Simulation summary

| compound | system | functional | remark | adsorption energy before reaction (negative if bound) [eV] | reaction energy (from the separated reactants to the separated products) [eV] | reaction energy (from the separated reactants to the adsorbed products, before desorption) [eV] | desorption energy of the gaseous product [eV] |
|---|---|---|---|---|---|---|---|
| alpha-cristobalite SiO2 (101) surface, single silanol coverage 4.9 /nm² | reaction O-AlMe2* + H → O-AlMe(CH2)* + H2 (hydrogen abstraction by a radical; following O-H* + AlMe3 → O-AlMe2* + CH4; the grafted Al is bonded to one O and one OH of the surface), 1.63 nm² cell | rev-vdW-DF2//r2SCAN+rVV10 | not checked against measurements | -0.11 | -0.29 | -0.35 | 0.06 |